[DFT-LDA] BiNO2F6 (Cmmm) (remark: doubtful: it relaxed to a cell whose proportions differ from the given one's by over 8%): electron band mass = 0.68 m_e
[r²SCAN+D3(BJ)] As2S3 (Pnma), on the lattice of As2Se3: electron band mass = 0.37 m_e